c-In$_2$O$_3$, vanadium incorporated on the In sublattice, charge 0, spin 1, on the In site with 6 O at a mean 2.19 Å, about C2 symmetry, nucleus: In with 6 O at 2.16 to 2.21 Å, 3.34 Å from the atom with the most spin, mean of 2 alike; DD-PBE0 on HSE06 geometries (remark: the isotropic part lacks core polarization); indium-115 isotropic HFC constant 54.5 MHz; ¹¹⁵In anisotropic HF coupling A$_{aniso}$ (A∥ = A$_{iso}$ + 2A_aniso) 0.89 MHz
zinc-blende InP in F-43m, N on P's site next to interstitial H, charge 0, spin 1/2, about C3v symmetry, nucleus: In with 1 H at 2.32 Å and 3 P at 2.55 Å, with the most spin; PBEsol on HSE06 geometries (remark: the isotropic part lacks core polarization); indium-115 isotropic HFC constant 1604 MHz; ¹¹⁵In anisotropic HF coupling A$_{aniso}$ (A∥ = A$_{iso}$ + 2A_aniso) 109 MHz